amorphous InGaZnO4 with a low mass density of 4.75 g cm⁻³, Ga atom (bonded to 4 O at 1.80 to 1.87 Å), defect-free quenched configuration #1
functional: LAK on r²SCAN geometries
remark: such values missed their lab check; a learned potential made the glass; the sign means little, as η is near 1
C_Q(⁷¹Ga): -12.1 MHz